Simulation summary

DFT-PBEsol run on PbCaZrTiO6 in I-4 finished: hole effective mass (harmonic mean over directions) = 1.341 m0
vdW-DF-cx run on (001) Pt2Ni3 surface in C2/m, 12.6 Å thick (remark: doubtful: it includes the strain energy of another functional's geometry) finished: γ_surf = 2.94 J/m2
DFT-PBEsol run on Fe in Fm-3m, Cu substituting for Fe, 1 in 27 (remark: doubtful: the cells may be in different spin or electronic states, so their differences needn't come from the stated change) finished: energy of substitution = 0.48 eV
DFT-PBE run on BaCuSbF in P4/nmm finished: DOS within ~0.2 eV of E_F = 0.361 states/eV per atom
DFT-PBEsol run on Sr4MgZnN4 in Cmmm, (100) surface, 8.1 Å film finished: electron affinity (EA) = 2.97 eV
DFT-r2SCAN run on Ti2BiAlO6 in R3 finished: DOS within ~0.4 eV of E_F = 0.347 states/eV per atom, spin polarisation in the vicinity of the Fermi level = 64.82 %, highest spin moment of any atom = 0.780 Bohr magnetons
DFT-PBEsol run on GaAl3As4 in Amm2 finished: lattice constant a = 4.015 Å, cell length b = 8.029 Å, lattice parameter c = 11.35 Å, ρ_calc = 4.087 g/cm^3, average nearest-neighbor distance ⟨d_NN⟩ = 2.457 Å, average distance between Ga and its 4 nearest neighbours = 2.459 Å
PBE+D3(BJ) run on NbSnS4 in P2/m, sheet, 3 layers finished: electron work function = 5.72 eV
WC run on (001) B1 lead monotelluride surface, 9.7 Å thick finished: γ_surf = 0.31 J/m2
PBE0@PBE run on lithium tetrathiophosphate (Li3PS4) in I-42m, (100) surface, 8.3 Å thick finished: calculated smallest direct gap = 3.978 eV
PET-OMAD-S (machine-learned potential) run on Hf6Al2CN in C2/m finished: formation enthalpy = -0.84 eV per atom
WC run on MgCl2, sheet finished: calculated energy gap = 4.56 eV
SCAN run on HfZrSiGeO8 in I-4m2 finished: atomic volume = 11.2 Å^3/atom
rev-vdW-DF2 run on WMoSTe3 in P3m1, neutral sulfur on the tellurium site (S_Te) (site 1 of 3), biaxially strained by +2.4% in the (0001) plane (ordered-cell indices), supercell of 24 atoms, chemical potentials of the pure elements finished: E_f = -1.19 eV
DFT-PBEsol run on Ba2CoWO6 in Fm-3m, substitutional copper on the cobalt site (Cu_Co), substituted fraction x = 1/4 finished: lattice constant a = 8.035 Å, average distance from the dopant site to its 6 nearest neighbors = 2.101 Å, relative change in volume per atom = 0.543 %
DFT-PBEsol run on (110) PbSn4Se5 surface in I4/mmm, 6.0 Å thick finished: electron affinity (EA) = 3.43 eV